Simulation summary

1. trigonal MoReSe2S2 (No. 156): PBE+D3(BJ) V/N 18 Å³ per atom
2. magnetite (ferroferric oxide), at 2 GPa: PBEsol electronic density of states near the Fermi level (within about 0.4 eV) 0.498 states/eV per atom, spin polarisation near the Fermi level -63.25 %, largest on-site spin moment 3.464 μB [experiment: Fe3O4 (Fd-3m) at ambient pressure: ordered moment 4 μB (powder, for Fe, 298 K, A (tetrahedral) site, room temperature uncertain)]
3. tetragonal ZnFeTe2 (No. 115): PBE largest on-site spin moment 2.686 μB
4. monoclinic ordered Ge0.125Si0.875 (No. 8), at 2 GPa: GFN1-xTB (tight binding) V/N 22 Å³ per atom
5. ordered NbMoS2.5Se1.5, ultrathin sheet, +3% biaxial strain in its plane: GFN1-xTB (tight binding) calculated bandgap 0.0 eV
6. Nb2S3Se, sheet: r2SCAN+rVV10 electronic density of states near the Fermi level (within about 0.2 eV) 0.704 states/eV per atom
7. monoclinic Pt2TaTiSi4 (No. 10): PBE electronic density of states near the Fermi level (within about 0.2 eV) 0.420 states/eV per atom
8. ScHgInC2 (P-4m2): PET-OMAD-S (machine-learned potential) lowest optical-branch frequency at the BZ center (negative for an imaginary mode) -67.15 1/cm